| formula | system | method | remark | result |
|---|---|---|---|---|
| SiH2Cl2 adsorbed on bare Rh(111) | coverage 1.01 per nm², reacted: split into SiCl2 (on Rh) and 2 × H (on Rh), 2 Si-H bonds opened | vdW-DF2 | - | shortest bond from adsorbate Si to surface Rh 2.33 Å |
| SiH3SiH adsorbed on Si-terminated MnP-type RhSi(011) (axes b < a < c) | - | rev-vdW-DF2 | some starts fell apart, so it may be short-lived | shortest bond from adsorbate Si to surface Rh 2.40 Å; shortest bond from adsorbate Si to surface Si 2.69 Å; shortest bond from adsorbate H to surface Rh 1.70 Å; longest Si-H bond length within the adsorbate 1.76 Å; Si-Si bond length within the adsorbate 2.44 Å |